Simulation summary

Calculations on Pbcn-phase Hf0.5Zr0.5O2 with In and Ta substituting 6.25% and 6.25% of the cations, respectively (zero stress, one Hf14Zr14In2Ta2O64 special quasirandom structure (SQS)) with r²SCAN+rVV10 yield an average Bader charge per In atom of 2.04 e, an average Bader charge per Hf atom of 2.73 e, an average Bader charge per Zr atom of 2.71 e, an average Bader charge per Ta atom of 3.05 e and an average Bader charge per O atom of -1.35 e.